According to BEEF-vdW on rescaled rev-vdW-DF2 geometries, H absorbed interstitially below the stepped Ir(211) surface (most stable subsurface site at depths of 2.15 to 4.3 Å, 1.4 H per nm²) (remark: the same calculation in rev-vdW-DF2 missed its lab check on pure metals) has an absorption energy of H relative to ½ H₂(g) (negative = exothermic) of 1.17 eV and a ΔE relative to on-surface H of 1.73 eV. At the r2SCAN+rVV10 level, PH₃ adsorbed on the clean Si-Co-Si-terminated CoSi₂(111) surface (adsorbed without dissociation, 0.91/nm²) shows an adsorbate net charge from Bader analysis of 0.13 e and an adsorbate-induced work-function shift, Δφ of -0.58 eV. According to transition-state theory on r2SCAN+rVV10, H2 adsorbed on a full inhibitor layer of pyrrole (bound by pyrrole + OH* → C4H4N* + H2O; 2.7 per nm²) on a-Al₂O₃ slab with 7.2 surface OH per nm² (surface cell area 1.11 nm², p = 10 Pa) (remark: this method missed its lab check on layers' densities and losses; one patch of a glass that a learned potential made; the slab has a lower form) has a log10(equilibrium coverage) of the molecularly adsorbed species at 250 °C, as a fraction of sites and with reactions neglected of -8.2. According to r2SCAN ΔSCF on r2SCAN+rVV10 geometries, an O atom (in ClMoO2; bonded to Mo; one of 2 alike) of the adsorbed product of the step Si-H* + MoO2Cl2 → Si-MoO2Cl* + HCl on H-terminated 4H-SiC(0001) (one H per surface Si) (surface concentration Γ = 1.02 nm⁻²) (remark: its lab check passed, but had no case like this; the product may have lower forms; less sure, as electrons probably drifted into a level that the hole pulls down) has an O 1s BE (vs. E_vac of the adsorbate-free surface, one-point calibration to experiment) of 536.26 eV. At the r2SCAN meta-GGA level, Ru on Al's site in Ti2AlN [P63/mmc] (remark: not checked against measurements) shows a heat of solution of ruthenium (references: bulk Ru and bulk Al) of 0.53 eV. According to PBEsol + defect scattering theory, a Ni-for-Si substitution in PtSi [Pnma, no. 62] (remark: not checked against measurements; the crystal distorts easily, so it may depend on the cell) has a direction-averaged residual resistivity per atomic percent in the dilute limit of 14.4 μΩ cm per at.%, an a-axis residual resistivity per atomic percent in the dilute limit of 13.3 μΩ cm per at.%, a specific residual resistivity along the b axis (dilute limit) of 13.4 μΩ cm per at.% and a specific residual resistivity along the c axis (dilute limit) of 16.7 μΩ cm per at.%. At the RPBE-D3//r2SCAN+rVV10 level, N2O adsorbed on Si(111), with one CH3 on each top Si atom (coverage 0.87 per nm², reacted: CH3N2O (with CH3 from the surface, on Si)) (remark: not checked against measurements; other products may be lower) shows an E_ads for reactive adsorption from the gas phase (negative if exothermic) of -0.08 eV. According to r2SCAN+rVV10, tetrakis(dimethylamido)hafnium adsorbed on a full inhibitor layer of HCOOH (bound by HCOOH → CHO2* + ½ H2; 7.4 per nm²), less one molecule per cell, on bare W(110) slab (cell footprint 1.48 nm²) (remark: not checked against measurements; a better pose may have been missed) has a molecular adsorption energy, E(surface + molecule) − E(surface) − E(molecule) of -0.95 eV. At the PBEsol + non-self-consistent spin-orbit coupling on rescaled r2SCAN geometries level, a free-standing 0.84 nm thick (111) film of PtAl [P213] (12 atomic layers, unlike faces with the top one Pt-terminated and cut 0.87 Å above the next Al layer, 300 K, current along [1-21]) (remark: not checked against measurements) shows a Sharvin conductance per unit width of 2.80 G₀/nm, a conductance per unit cross-section in the ballistic limit of 0.257 ×10¹⁵ S/m², a ballistic conductance per area normalized to the bulk value of 1.28 and a ratio of electrical conductivity to that of the bulk for a common constant relaxation time of 0.745. At the RPBE level, a single W adatom on Mo(110) covered by one pseudomorphic Ta layer (remark: the same calculation in r2SCAN+rVV10 missed its lab check on metal adatoms; the added element's arrangement is assumed) shows a ΔE_ads from the free atom (negative = exothermic) of -5.503 eV. At the DD-RSH-CAM level, a Pb-for-Ta substitution in B-O₅Ta₂ [C2/c, no. 15] (remark: this method missed its lab check on levels) shows a zero-phonon transition energy for electron capture by the q = 0 defect of 3.80 eV, a relaxation energy for electron capture in charge state 0 of 1.63 eV, a mean phonon energy of the q → q − 1 electron-capture transition with q = 0 of 49 meV, a Huang–Rhys factor S (lower bound, electron capture, q = 0) of 33.0, a classical barrier for nonradiative electron capture in the 0 charge state of 0.72 eV and a luminescence band maximum for radiative capture of an electron by the defect with charge 0 of 2.17 eV. According to rev-vdW-DF2, the cyclic surface species cyclo[CH₂CH₂CHCHCH] on the mixed aluminum/iridium-terminated IrAl(110) face (remark: this method missed its lab check) has a formation energy ΔEf with respect to gaseous CH₄ and H₂ of 3.93 eV. According to HSE06-D3(BJ)//r2SCAN+rVV10, bis(ethylcyclopentadienyl)ruthenium adsorbed on a full inhibitor layer of hexafluoroacetylacetone (enol) (bound by Hhfac + NH2* → C5HO2F6* + NH3; 1.7 per nm²) on a-Si₃N₄ with an areal density of 4.3 per nm² for NH₂ and 4.3 per nm² for NH (cell footprint 1.16 nm²) (remark: not checked against measurements; one patch of a glass that a learned potential made; the slab has a lower form) has a molecular adsorption energy, E(surface + molecule) − E(surface) − E(molecule) of -0.58 eV. At the HSE06 on r2SCAN+rVV10 geometries level, a free-standing (010) film of 6 cation layers cut from polar orthorhombic (Pca21) HfO2 (polar axis c, with 2 HCl taken up on each face per 26 Å² cell) (remark: not checked against measurements) shows a surface energy γ (mean of both faces, relative to the crystal and free HCl at 0 K) of -0.1 J m⁻², a ΔE vs. bulk m-phase (P21/c) and free HCl at 0 K of 34.3 meV per cation, a relative energy of the parent bulk polymorph, referenced to bulk monoclinic P21/c of 72.4 meV per cation and a binding energy per adsorbed HCl relative to the pristine film (negative for favorable binding) of -1.698 eV. At the r2SCAN-D4//ωB97X-D3(BJ) level, the gas-phase dissociation MgI(OH) → Mg(OH) + I (remark: not checked against measurements) shows an energy required to break the bond at T = 0 K of 3.40 eV. According to r2SCAN meta-GGA, an O atom (bonded to 1 In and 2 Zn; 2.58 Å from the defect) at an O vacancy (charge +2; the missing O was bonded to 1 In, 1 Ga and 2 Zn; nearest metals Zn at 2.0 Å, Zn at 2.3 Å, In at 2.6 Å, Ga at 2.9 Å and Ga at 3.2 Å) in amorphous InGaZnO_x (In/Ga/Zn molar ratio 5/1/3) (remark: such values missed their lab check; a learned potential made the glass; includes a lasting rearrangement of the glass) has a C_Q (e²qQ/h) of ¹⁷O of 4.54 MHz and an asymmetry parameter of the nuclear quadrupole interaction of 0.04. According to PBEsol with a finer k-mesh on r2SCAN+rVV10 geometries, a parallel-plate capacitor of wurtzite-type Al₀.₆₇Sc₀.₃₃N(0001) with both Al(111) plates grounded (6 cation layers, ordered zigzag chains of the minority cation, mismatch taken up by straining the fcc Al, abrupt interfaces, no domain walls) (remark: the same calculation in HSE06 missed its lab check; the film is so thin that its interfaces distort its middle; an electrode reconstructed) has a conduction-band offset from the electrode Fermi level (P away from the interface) of 0.66 eV, an electron injection barrier at the electrode to which the polarization points of 0.84 eV, a hole SBH at the interface on the tail side of the polarization vector of 2.12 eV and a Schottky barrier for holes ΦBp (P toward the contact) of 1.94 eV. At the harmonic transition-state theory on optB88-vdW//rev-vdW-DF2 level, the SiClF₂* → SiClF* + F* step on ruthenium/silicon-terminated CsCl-type RuSi(110) (remark: the same calculation in rev-vdW-DF2 missed its lab check on barriers) shows a 200 °C forward rate constant, log10(k/s⁻¹) of 0.9, a 300 °C forward rate constant, log10(k/s⁻¹) of 3.0, a 400 °C forward rate constant, log10(k/s⁻¹) of 4.4 and a log10 of the site-normalized backward rate constant in s⁻¹ at unit coverages, 300 °C of 8.5. According to ωB97M-V/C-PCM//B3LYP-D4 with no outer waters and a literature proton hydration energy, the solution-phase equilibrium [Ru(OH)₂(H₂O)₄]⁺ ⇄ [Ru(OH)₃(H₂O)₃] + H⁺ (solvent: water) (remark: the same calculation in ωB97M-V/SMD missed its lab check) has an acid dissociation constant (pKa) at 25 °C of 5.9. At the DD-RSH-CAM level, Ta on In's site in zinc-blende InP [F-43m] shows a highest stable charge state of 2 e and a minimum stable charge state of 0.00 e. According to DFT (PBEsol), In-doped wurtzite Al₀.₇₅Sc₀.₂₅N with In on 16.7% of cation sites (fully relaxed, single Al₂₈Sc₁₂In₈N₄₈ SQS) (remark: the same calculation in HSE06 missed its lab check) has a calculated band gap (counting any defect levels) of 2.7 eV. According to PBEsol (partly with r2SCAN force constants) + T-matrix and Boltzmann transport, substitutional F in cubic diamond (C) (uncharged, spin moment 1 μB per defect, 1e20 defects per cm³) (remark: the same calculation in r2SCAN missed its lab check; leaves out scattering by the defect's spin or reorientation; from a small supercell, whose images affect the defect strongly) has an average phonon-defect relaxation rate 1/τ at 4 THz, force-constant change only of 0.65 ns⁻¹, an average phonon-defect relaxation rate 1/τ at 6 THz, force-constant change only of 4.2 ns⁻¹, an average phonon-defect relaxation rate 1/τ at 8 THz, force-constant change only of 24 ns⁻¹, an average phonon-defect relaxation rate 1/τ at 12 THz, force-constant change only of 200 ns⁻¹, an average phonon-defect relaxation rate 1/τ at 16 THz, force-constant change only of 140 ns⁻¹ and an average phonon-defect relaxation rate 1/τ at 24 THz, force-constant change only of 120 ns⁻¹. According to r2SCAN+rVV10, an unsupported 4-cation-layer ZrO₂ (101) slab cleaved from the tetragonal P42/nmc phase (indices defined for lattice constants 3.6, 3.6, 5.2 Å, nothing adsorbed) (remark: this method missed its lab check) has an interlayer relaxation between cation layers 1 and 2 relative to the bulk (numbered from the surface, averaged over both faces) of -1.9 % and an interlayer relaxation between cation layers 2 and 3 relative to the bulk (numbered from the surface, averaged over both faces) of -0.4 %. According to HSE06 on r2SCAN geometries, SiGe (F-43m) with Sb on 1.56% of the Si sites (3.7×10²⁰ cm⁻³) (ordered alloy, periodic array of neutral dopants, at the undoped r2SCAN lattice, no spin-orbit coupling) (remark: not checked against measurements) has a penetration of the Fermi level into the conduction band of the impurity-free host with as many electrons in a uniform positive background of 0.156 eV.